DFT results

ordered Mg0.5Hg0.5S in Cm, (010) surface plane, slab thickness = 5.7 Å by r2SCAN → theoretical E_g 2.40 eV
MnFe5Ni6 in P4/mmm by PBEsol → ΔE_f -0.03 eV/atom